DFT results

| Formula | Symmetry | Case | Functional | Calculated min. direct gap [eV] |
|---|---|---|---|---|
| Ta2NbVO10 | Pmm2 | - | DFT (PBE) | 1.585 |
| monoclinic Sr₂ZnWO₆ | - | -1.5% uniaxial strain parallel to [010] | HSE06@PBE | 5.081 |